Simulation summary

We ran r²SCAN on the (10-1) surface of ordered Ni2Sn0.5Ge0.5 (space group No. 11) (spin-restricted) and found that its surface energy is 1.29 J/m2. We ran r²SCAN on the (110) surface of VScN (space group No. 129) and found that its surface energy is 1.66 J/m2.